[r²SCAN] RuNiAl intermetallic (No. 63): mean density of states in a window of roughly ±0.2 eV centred on EF = 0.868 states/eV per atom
[HSE] LiNbO3-type magnesium titanate (No. 161), Te dopant on a Mg site, substituted fraction x = 1/8 (remark: doubtful: it includes the strain energy of another functional's geometry): energy of substitution = 8.8 eV
[r²SCAN] Mg3Y3PdCuAl (P3), neutral Y vacancy, 27-atom cell: average outward displacement of the defect's nearest neighbors = -0.098 Å, largest atomic shift in the host crystal = 0.454 Å
[MACE-MPA-0 (machine-learned potential)] SrCaNI (No. 187), neutral vacant I site (next to 6 Sr), 32-atom host supercell, chemical potentials taken from the elemental phases: defect formation energy = 3.1 eV
[r²SCAN] Sc3Hf2ZrRu3Ir3 (No. 44): volume per atom = 17 A^3/atom
[GAM] GaAlSe3 (C2/m), sheet, 1 layer: electron affinity (EA) = 4.1 eV
[vdW-DF3-opt1] Ga4TeS3 (No. 8), Se dopant on a S site (site 1 of 3), substituted fraction x = 1/12 (remark: doubtful: it includes the strain energy of another functional's geometry): energy of substitution = 0.2 eV
[r²SCAN] HfPtNiZn intermetallic (No. 216), neutral vacant Pt site, 32-site supercell: mean density of states in a window of roughly ±0.4 eV centred on EF = 0.559 states/eV per atom
[r²SCAN] Li2SrAsH (No. 63): formation energy from the elements = -0.9 eV per atom
[HSE] MoIr2 intermetallic (No. 63) (remark: doubtful: it includes the strain energy of another functional's geometry): formation energy from the elements = -0.4 eV per atom
[GGA-PBEsol] V9Cu (Cmmm): bulk elastic modulus = 192 GPa
[r²SCAN] Rh5Al intermetallic (No. 65), (010) surface plane, 11.4-Å-thick slab: mean density of states in a window of roughly ±0.2 eV centred on EF = 1.090 states/eV per atom
[r2SCAN+D3(BJ)] potassium zinc cadmium hydride (K6ZnCdH10) (No. 121): volume per atom = 17 A^3/atom
[HISS] CoPd intermetallic (No. 156), Ir dopant on a Co site (site 3 of 3), with 8.33% iridium (remark: doubtful: the cells may be in different spin or electronic states, so their differences needn't come from the stated change): mean density of states in a window of roughly ±0.4 eV centred on EF = 0.266 states/eV per atom, near-EF spin polarization = -17.56 %, cell spin magnetic moment = 28.01 μB, largest on-site spin moment = 2.478 μB
[PET-MAD-S 1.6 (machine-learned potential)] Cd3Hg4STe6 (Cm): Voigt–Reuss–Hill shear modulus = 12.99 GPa, Young's modulus E in the Hill approximation = 35.20 GPa, ν_VRH = 0.355
[GGA-PBEsol] TiIr5 intermetallic (No. 65): volume per atom = 14 A^3/atom
[optB88-vdW] tetragonal germanium dioxide, Ta dopant on a Ge site, substituted fraction x = 1/8 (remark: doubtful: it includes the strain energy of another functional's geometry): energy of substitution = -2.8 eV
[LDA] breyite (calcium metasilicate) (remark: doubtful: it includes the strain energy of another functional's geometry): formation energy from the elements = -3.4 eV per atom; vs observed: formation enthalpy -1630 kJ/mol, or -3.3788 eV/atom (wollastonite, 298 K)
[HSE] Ti3Ni2Au3 (P-62m), Hg substituting for Au, 1 in 9: energy of substitution = 0.6 eV
[HSE] Cd6S2Se3Te (No. 157): volume per atom = 29 A^3/atom
[HSE] niobium pentoxide (No. 12): theoretical largest Eg near the Fermi energy = 4.029 eV, theoretical energy separation between the highest filled and lowest empty states = 4.029 eV; vs observed: Nb2O5 (amorphous): band gap 3.4 eV
[HISS] CsScCdBr6 (P312), (11-20) surface, 10.5 Å film: theoretical energy gap = 4.8 eV
[GGA-PBEsol] Cu2SiSe3(100) (No. 36), 11.5-Å-thick slab: valence band maximum below the vacuum level = 4.8 eV
[r²SCAN] HfZr5TiN7 (Cm), P substituting for N (site 2 of 7), 1 in 21: lattice parameter a = 5.603 Å, b-axis length = 3.235 Å, c = 18.54 Å, ⟨dNN⟩ (dopant site, 6-fold coordination) = 2.454 Å, ΔV_atom/V_atom = 2.607 %
[HSE] Hf3RuZn2 intermetallic (No. 123), (110) surface plane, 4.6-Å-thick slab: work function Φ = 4.2 eV
[GGA-PBEsol] Mg2SiO4 (Cmc21), Mo substituting for Si, 1 in 6: cell spin magnetic moment = 2 μB
[GGA-PBEsol] Cd4HgS5 (Imm2), (010) surface, 10.3 Å film: theoretical energy gap = 1.1 eV
[HSE] monoclinic cobalt metagermanate, neutral vacant O site (site 2 of 3), 40-site supercell (remark: doubtful: the result may have an error that comes from the set-up or the analysis): average outward displacement of the defect's nearest neighbors = -0.244 Å
[GGA-PBEsol] CaCuSn intermetallic (No. 62), As dopant on a Sn site, substituted fraction x = 1/8: mean density of states in a window of roughly ±0.4 eV centred on EF = 0.401 states/eV per atom
[GGA-PBEsol] yttrium iron germanide (YFe4Ge2), slab model of the (100) surface, thickness ≈ 7 Å, Si substituted for the outermost Ge: mean density of states in a window of roughly ±0.2 eV centred on EF = 0.947 states/eV per atom, near-EF spin polarization = -17.76 %, largest on-site spin moment = 2.003 μB
[r²SCAN] vanadium niobium oxide (VNbO4) (No. 51), neutral vacant O site (next to 2 Nb and 1 V), 24-site supercell: average outward displacement of the defect's nearest neighbors = -0.038 Å, largest atomic shift in the host crystal = 0.141 Å
[CHGNet 0.3.0 (machine-learned potential)] RhCo3Ni2Al6 (C2/m), (001) surface, 12.2 Å film: surface energy = 1.2 J/m²